DFT results

compound & symmetry & case & functional & result & experiment \\
\hline
YNiSb & R-3m & no spin & DFT (r2SCAN) & density 6.91 g/cc; cohesive energy (E_coh) 4.62 eV atom⁻¹; density of states at the Fermi level 0.28 per eV per atom & - \\
Co2SnGeTe2 & No. 4 & - & DFT (PBE) & density 7.95 g/cc; formation energy with respect to competing phases 48 meV/atom; cohesive energy (E_coh) 3.81 eV atom⁻¹ & - \\
niobium manganese iron boride Nb2Mn4FeB2 & No. 59 & - & DFT (r2SCAN) & density 6.94 g/cc; cohesive energy (E_coh) 5.09 eV atom⁻¹; density of states at the Fermi level 0.465 per eV per atom & - \\
BaRh2B2C & No. 139 & - & DFT (PBE) & density 7.52 g/cc; formation energy with respect to competing phases 212 meV/atom; cohesive energy (E_coh) 5.82 eV atom⁻¹; density of states at the Fermi level 0.73 per eV per atom & - \\
Tl2BrCl & Amm2 & - & r²SCAN+rVV10 & density 6.99 g/cc; formation energy with respect to competing phases 20 meV/atom; cohesive energy (E_coh) 2.94 eV atom⁻¹ & - \\
Li2PrMg3Bi4 intermetallic & No. 164 & - & DFT (r2SCAN) & density 6.26 g/cc; formation energy with respect to competing phases 87 meV/atom; density of states at the Fermi level 0.32 per eV per atom & - \\
Fe5O5F3 & No. 1 & - & r²SCAN+U & density 4.48 g/cc; formation energy with respect to competing phases 93 meV/atom & - \\
Tl3VO4 (thallium(I) orthovanadate) & No. 121 & - & DFT (r2SCAN) & density 7.21 g/cc; formation energy with respect to competing phases 90 meV/atom; cohesive energy (E_coh) 4.37 eV atom⁻¹ & - \\
potassium cobalt oxide KCoO2 & No. 29 & - & r²SCAN+U & density 3.47 g/cc & KCoO2 (tetragonal, P4/nmm): density = 3.65 g/cm³ (powder, directly measured, not X-ray density) \\
ordered K0.5Na0.5S & No. 194 & - & r²SCAN+rVV10 & density 2.01 g/cc; formation energy with respect to competing phases 26 meV/atom; cohesive energy (E_coh) 3.11 eV atom⁻¹ & - \\
Cu2CoO3 & Pmmn & - & PBE+U & density 6.04 g/cc & - \\
RbKGe2Cl6 & Pc & - & r²SCAN+rVV10 & density 2.74 g/cc; formation energy with respect to competing phases 19 meV/atom; cohesive energy (E_coh) 3.31 eV atom⁻¹ & - \\
rubidium manganese nitride RbMnN & No. 129 & - & r²SCAN+rVV10 & density 3.73 g/cc; formation energy with respect to competing phases 87 meV/atom; cohesive energy (E_coh) 3.38 eV atom⁻¹; density of states at the Fermi level 0.79 per eV per atom & - \\
KLi2WO3F3 & No. 71 & - & r²SCAN+rVV10 & density 4.61 g/cc; cohesive energy (E_coh) 5.18 eV atom⁻¹ & - \\
Rb(ClO4)Ne & No. 63 & - & DFT (r2SCAN) & density 2.63 g/cc; formation energy with respect to competing phases 53 meV/atom; cohesive energy (E_coh) 2.52 eV atom⁻¹ & - \\
tiemannite (mercury selenide) & - & - & DFT (PBE) & density 7.57 g/cc; formation energy with respect to competing phases -203 meV/atom; cohesive energy (E_coh) 1.61 eV atom⁻¹; density of states at the Fermi level 0.01 per eV per atom & density = 8.26 g/cm³ (298 K), cohesive energy = 1.82 eV per atom (298 K) \\